First-principles data

Formula, Symmetry, Case, Method, Remark, Result
reaction Ir(Me-amd)(CO)2* → Ir(CO)2* + Me-amd* on Ir(111) precovered with 1.9 Me-amd per nm², -, "1.61 nm² cell, Me-amd: N,N'-dimethylacetamidinate", optB88-vdW//rev-vdW-DF2, the same calculation in rev-vdW-DF2 missed its lab check on clean surfaces' barriers; DFT didn't follow the whole path, "activation barrier from the adsorbed reactant 0.23 eV; energy of the transition state relative to the gas-phase reactant -2.88 eV; energy of the transition state less that on the clean surface, both relative to the gas 0.15 eV"
reaction H2* + Cl* → HCl* + H* on Si-terminated TaSi2(10-12) precovered with 9.2 Cl per nm², -, 1.53 nm² surface supercell, RPBE//rev-vdW-DF2, "the surface itself rearranges; the layer rearranges into a lower form than its reference; the layer rearranges into a higher form than its reference, and a lower one may exist; an adsorbed state may be short-lived; the layer has a lower arrangement that the search missed; may include a further rebuilding of the surface; the layer is metastable", activation barrier from the separately adsorbed reactants 1.44 eV
a-Ga-Zn-O (cation ratio Ga:Zn = 1:5), -, "O atom (neighbours Zn at 1.82 Å (which has 3 O), Zn at 2.00 Å (4 O), Zn at 2.06 Å (4 O), Zn at 2.16 Å (4 O); 2.46 Å from the defect) at an O vacancy (charge +2; the missing O was bonded to 4 Zn; nearest metals Zn at 2.1 Å, Zn at 2.3 Å, Zn at 2.3 Å, Zn at 2.4 Å and Zn at 2.9 Å), 1 eV broadening applied, energy calibrant: measured ZnO peak", LAK with a full core hole on r2SCAN geometries, not checked against measurements; a learned potential made the glass, peak cross-section of the O K-edge absorption (1st of 5 peaks) 0.85 Mb; peak cross-section of the O K-edge absorption (2nd of 5 peaks) 0.78 Mb; peak cross-section of the O K-edge absorption (3rd of 5 peaks) 0.82 Mb; peak cross-section of the O K-edge absorption (4th of 5 peaks) 0.45 Mb; peak cross-section of the O K-edge absorption (5th of 5 peaks) 0.49 Mb
bare W(110) surface, -, "surface W atom (bonded to H and 10 W, and to C of the adsorbate; level with the adsorbate-free surface's top heavy atom) beside intact adsorbed benzotriazole, θ = 0.88 nm⁻²", r2SCAN on r2SCAN+rVV10 geometries, -, "Bader charge of W (ground state) 0.12 e; Bader charge of W (with the core hole, counting its charge) -0.47 e"
the gas-phase ligand exchange Si(CH3)3(N(CH3)2) + SiCl(CH3)3 → SiCl(CH3)2(N(CH3)2) + Si(CH3)4, -, -, transition-state theory with Eckart tunneling on ωB97M-V//ωB97X-D3(BJ), not checked against measurements, "log10 of the reaction probability per collision (100 °C, high-pressure limit) -36.5; log10 of the reaction probability per collision (200 °C, high-pressure limit) -30.1; log10 of the reaction probability per collision (300 °C, high-pressure limit) -26.0; log10 of the reaction probability per collision (400 °C, high-pressure limit) -23.1"
hexagonal La2O3, P-3m1, "Sb on La's site, charge +1, spin 1/2, about C3v symmetry, nucleus: La with 7 O at 2.40 to 2.75 Å, 5.65 Å from the atom with the most spin, mean of 3 alike", DD-PBE0 on HSE06 geometries, this charge is never the stable one, net spin on the atom (in its Voronoi cell) 0.001 electrons
elemental tantalum (Ta), Im-3m, "helium interstitial at a 71° mixed dislocation with Burgers vector b = 1/2⟨111⟩, 1/2⟨111⟩(110) slip system, dislocation line along ⟨111⟩, one defect every 8.5 Å along the dislocation", GGA-PBEsol, -, distance from He to its nearest atom (in the bulk) 1.99 Å; Löwdin charge of He (in the bulk) 0.26 e
hafnium zirconate (HfZrO4), Pc, "Y incorporated on the Zr sublattice, polar orthorhombic phase, Hf and Zr in alternate (001) planes, charge +1, spin 1, about C1 symmetry, nucleus: O with 2 Hf at 2.11 to 2.15 Å, 1 O at 2.34 Å and 1 Y at 2.39 Å, 2.95 Å from the atom with the most spin", PBEsol on HSE06 geometries, "a lower, rearranged state exists", isotropic ¹⁷O hyperfine coupling a -14.4 MHz; axial ¹⁷O hyperfine coupling b (A∥ = a + 2b) -35.4 MHz; quadrupole coupling eQVzz/h of ¹⁷O -7.12 MHz; net spin on the atom (in its Voronoi cell) 0.468 electrons